Computed values

HSE06 ΔSCF on r2SCAN geometries predicts that a complex of Sc substituting for Hf and an O vacancy (Sc_{Hf}–V_{O}) in monoclinic HfO2 [P21/c] (charge +1, on the O site with 3 Hf at 2.04 to 2.14 Å, atom: Sc with 6 O at 2.05 to 2.24 Å, part of the defect) (remark: such values missed their lab check, which had only other elements) has a core-level Sc 2p binding-energy shift (relative to Sc on Hf's site at charge -1) of 0.54 eV. r2SCAN ΔSCF predicts that a complex of Cd substituting for Ga and Sc substituting for Ga (Cd_{Ga}–Sc_{Ga}) in alpha-GaN (charge -1, atom: Sc with 4 N at 2.01 to 2.08 Å, part of the defect) (remark: such values missed their lab check, which had only other elements) has a core-level Sc 2p binding-energy shift (relative to Sc on Ga's site at charge 0) of -0.60 eV, an initial-state part of the Sc 2p shift (relative to Sc on Ga's site at charge 0) of -0.58 eV and a final-state (screening) part of the Sc 2p shift (relative to Sc on Ga's site at charge 0) of -0.02 eV. HSE06 ΔSCF on r2SCAN geometries gives a complex of Ga substituting for Mg and Sc substituting for Mg (Ga_{Mg}–Sc_{Mg}) in Mg1 O1 [Fm-3m] (charge 0, atom: Sc with 6 O at 2.11 to 2.27 Å, part of the defect) (remark: such values missed their lab check, which had only other elements; less sure, as charge may have moved towards the hole) a core-level Sc 2p binding-energy shift (relative to Sc on Mg's site at charge +1) of -2.15 eV.